First-principles data

GeZrO4 (R-3m); DFT (PBEsol); bulk modulus B 220 GPa [lab value: GeZrO4 (I41/a): bulk modulus = 238 GPa]
wurtzite ZnSe (P63mc); r2SCAN+D3(BJ); bulk modulus B 68 GPa [lab value: ZnSe (zincblende, F-43m): bulk modulus = 62 GPa (ultrasonic)]
trigonal Al3Sb2As (#156); DFT (PBEsol); bulk modulus B 58 GPa
tetragonal ZrCoNiSi2 (#119); PET-OMat-S (machine-learned potential); bulk modulus B 167 GPa
trigonal Hf4In2BO (#164); PET-OMat-S (machine-learned potential); bulk modulus B 107 GPa
trigonal Pb2SnS3 (#164); DFT (PBEsol); bulk modulus B 61 GPa
monoclinic NaSc2LiO4 (#12); SevenNet-0 (machine-learned potential); bulk modulus B 99 GPa
monoclinic HfTi2Nb3N6 (#12); SevenNet-0 (machine-learned potential); bulk modulus B 268 GPa
TiWCo3Al3 (R-3m); MACE-MPA-0 (machine-learned potential); bulk modulus B 160 GPa
cubic In4As3P (#215); MACE-MPA-0 (machine-learned potential); bulk modulus B 57 GPa
trigonal Bi3Te2Se (#164); PBE+D3(BJ); bulk modulus B 40 GPa
hexagonal HfMoN2 (#187); PET-OMAD-S (machine-learned potential); bulk modulus B 289 GPa